{"formula": "Mg5Tc2N8", "sg": "Pm", "case": "interstitial Cu", "xc": "r2SCAN meta-GGA", "remark": "with one Mg atom pushed out of its site, may include the filling of a band", "binding energy of one added Cu atom [eV]": 0.10}